GGA-PBE predicts that GdO3Sc in P3m1, no. 156 has a formation energy of -3.40 eV per atom. PBE+U gives Cu2CrSiO5 in P4/nmm a formation energy of -1.88 eV per atom. Experimentally, SrTiO3 (Pm-3m) has a formation enthalpy of -1672.4 kJ/mol (298 K). GGA-PBEsol gives cubic SrTiO3 in Pm-3m a formation energy of -3.28 eV per atom. GGA-PBE gives AlNiZr in P-62m, no. 189 a formation energy of -0.66 eV per atom.